[r2SCAN+rVV10] freestanding anatase (I41/amd) TiO2 (101) slab with 6 cation layers, 2×1 in-plane supercell, bare slab, 1 Be replacing Ti plus 1 O vacancy in a 39 Å² cell, dopants in the topmost cation layer (remark: this method missed its lab check): segregation energy of beryllium relative to the middle of the film, negative if favourable = -1.061 eV per Be